Crystal & Space group & Theory & Result \\
\hline
HfTa$_{7}$SbTeO$_{25}$ & Amm2 & a calculation of effective masses (r2SCAN on HSE06's structure, without spin-orbit coupling) & vertical energy gap from the conduction band edge to the next band up 2.08 eV; closest approach in energy of the top valence band to the next lower band around the VBM 0.11 eV; hole effective mass in the lightest direction 0.85 m_e; energy separation between the VBM and the opposite-spin valence band edge 0.00 eV; splitting between the top two valence bands at the VBM 0.17 eV \\
Na$_{2}$BaAgCd$_{2}$P$_{3}$ & C222$_{1}$ & r²SCAN & vertical energy gap from the conduction band edge to the next band up 0.76 eV; closest approach in energy of the top valence band to the next lower band around the VBM 0.08 eV; hole effective mass in the lightest direction 0.13 m_e; m$_{h}$* along the heaviest direction 1.68 m_e; energy separation between the VBM and the opposite-spin valence band edge 0.00 eV; splitting between the top two valence bands at the VBM 0.15 eV \\
AgAlO2 & Pna21 & r2SCAN+rVV10 & vertical energy gap from the conduction band edge to the next band up 3.58 eV; closest approach in energy of the top valence band to the next lower band around the VBM 0.00 eV; hole effective mass in the lightest direction 1.96 m_e; m$_{h}$* along the heaviest direction 6.84 m_e; energy separation between the VBM and the opposite-spin valence band edge 0.00 eV; splitting between the top two valence bands at the VBM 0.00 eV \\
GeTe$_{3}$O$_{8}$ & Ia-3 & r²SCAN & vertical energy gap from the conduction band edge to the next band up 0.19 eV; closest approach in energy of the top valence band to the next lower band around the VBM 0.00 eV; hole effective mass in the lightest direction 6.60 m_e; m$_{h}$* along the heaviest direction 6.60 m_e; energy separation between the VBM and the opposite-spin valence band edge 0.00 eV; splitting between the top two valence bands at the VBM 0.05 eV \\
Cd$_{2}$ZnS$_{3}$ & Imm2 & r²SCAN & vertical energy gap from the conduction band edge to the next band up 2.71 eV; closest approach in energy of the top valence band to the next lower band around the VBM 0.00 eV; hole effective mass in the lightest direction 0.50 m_e; m$_{h}$* along the heaviest direction 1.60 m_e; energy separation between the VBM and the opposite-spin valence band edge 0.00 eV; splitting between the top two valence bands at the VBM 0.04 eV \\
ScCrS$_{3}$ & P6$_{3}$22 & r²SCAN & vertical energy gap from the conduction band edge to the next band up 0.70 eV; closest approach in energy of the top valence band to the next lower band around the VBM 0.12 eV; hole effective mass in the lightest direction 0.72 m_e; m$_{h}$* along the heaviest direction 1.05 m_e; energy separation between the VBM and the opposite-spin valence band edge 0.00 eV; splitting between the top two valence bands at the VBM 0.18 eV \\
NH$_{4}$AlGeO$_{4}$ & I-4 & r²SCAN & vertical energy gap from the conduction band edge to the next band up 4.12 eV; closest approach in energy of the top valence band to the next lower band around the VBM 0.00 eV; hole effective mass in the lightest direction 3.65 m_e; m$_{h}$* along the heaviest direction 4.55 m_e; energy separation between the VBM and the opposite-spin valence band edge 0.00 eV; splitting between the top two valence bands at the VBM 0.00 eV \\
ZnIn$_{2}$SiN$_{4}$ & Pc & r²SCAN & vertical energy gap from the conduction band edge to the next band up 2.54 eV; closest approach in energy of the top valence band to the next lower band around the VBM 0.02 eV; hole effective mass in the lightest direction 0.59 m_e; m$_{h}$* along the heaviest direction 3.15 m_e; energy separation between the VBM and the opposite-spin valence band edge 0.00 eV; splitting between the top two valence bands at the VBM 0.51 eV \\
LuBr$_{3}$ & R-3c & r²SCAN & vertical energy gap from the conduction band edge to the next band up 0.18 eV; closest approach in energy of the top valence band to the next lower band around the VBM 0.00 eV; hole effective mass in the lightest direction 0.64 m_e; m$_{h}$* along the heaviest direction 2.49 m_e; energy separation between the VBM and the opposite-spin valence band edge 0.00 eV; splitting between the top two valence bands at the VBM 0.10 eV \\
AgCd$_{2}$AlS$_{4}$ & I-42m & r²SCAN & vertical energy gap from the conduction band edge to the next band up 1.72 eV; closest approach in energy of the top valence band to the next lower band around the VBM 0.20 eV; hole effective mass in the lightest direction 1.69 m_e; m$_{h}$* along the heaviest direction 4.93 m_e; energy separation between the VBM and the opposite-spin valence band edge 0.00 eV; splitting between the top two valence bands at the VBM 0.90 eV \\
SrBr$_{2}$ & Pbca & r²SCAN & vertical energy gap from the conduction band edge to the next band up 0.67 eV; closest approach in energy of the top valence band to the next lower band around the VBM 0.00 eV; hole effective mass in the lightest direction 5.21 m_e; m$_{h}$* along the heaviest direction 19.08 m_e; energy separation between the VBM and the opposite-spin valence band edge 0.00 eV; splitting between the top two valence bands at the VBM 0.03 eV \\
Ba3Sn3Si2O13 & P-62m & r²SCAN & vertical energy gap from the conduction band edge to the next band up 2.22 eV; closest approach in energy of the top valence band to the next lower band around the VBM 0.00 eV; hole effective mass in the lightest direction 2.42 m_e; m$_{h}$* along the heaviest direction 12.66 m_e; energy separation between the VBM and the opposite-spin valence band edge 0.00 eV; splitting between the top two valence bands at the VBM 0.00 eV \\
Li$_{5}$SbO$_{5}$ & C2/m & r²SCAN & vertical energy gap from the conduction band edge to the next band up 2.21 eV; closest approach in energy of the top valence band to the next lower band around the VBM 0.01 eV; hole effective mass in the lightest direction 0.88 m_e; m$_{h}$* along the heaviest direction 4.34 m_e; energy separation between the VBM and the opposite-spin valence band edge 0.00 eV; splitting between the top two valence bands at the VBM 0.84 eV \\